DFT results

According to HSE06, the (001) surface of Ag<sub>5</sub>Pd<sub>2</sub>La<sub>4</sub> (space group P2/m, no. 10) (film 8.9 angstroms in thickness) has a density of states N(E) averaged over approximately E<sub>F</sub> ± 0.2 eV of 0.625 states/eV per atom.
According to vdW-DF-cx, a thin film exposing the (311) face of Sn<sub>2</sub>Ir (~8 Å thick) has a density of states N(E) averaged over approximately E<sub>F</sub> ± 0.2 eV of 0.758 states/eV per atom.
According to r2SCAN, La2Au6Al (space group P-3m1) has a density of states N(E) averaged over approximately E<sub>F</sub> ± 0.2 eV of 0.410 states/eV per atom.
According to r2SCAN+rVV10, the (11-20) surface of NbZr<sub>3</sub>N<sub>4</sub> (space group R-3m, no. 166) (film 8.0 angstroms in thickness) has a density of states N(E) averaged over approximately E<sub>F</sub> ± 0.2 eV of 0.526 states/eV per atom.
According to LDA, the (110) surface of Hf2Ru (space group P4/mmm) (6.8 Å film) has a density of states N(E) averaged over approximately E<sub>F</sub> ± 0.2 eV of 0.859 states/eV per atom.
According to LDA, the (001) surface of MgCo4Sn6 (space group I-42m) (9.3 Å film) has a density of states N(E) averaged over approximately E<sub>F</sub> ± 0.2 eV of 0.542 states/eV per atom.
According to HISS, the (10-10) surface of Ni<sub>3</sub>MnMg<sub>2</sub> (space group P6<sub>3</sub>/mmc, no. 194) (film 12.7 angstroms in thickness) has a density of states N(E) averaged over approximately E<sub>F</sub> ± 0.2 eV of 0.259 states/eV per atom, an electron spin polarization in an energy window around E<sub>F</sub> of -6.09 % and a maximum local spin moment of 4.041 μB.
At the BEEF-vdW level, the (100) surface of Al<sub>4</sub>Cu<sub>2</sub>Co (space group C2/m, no. 12) (film 12.5 angstroms in thickness) shows a density of states N(E) averaged over approximately E<sub>F</sub> ± 0.2 eV of 0.518 states/eV per atom.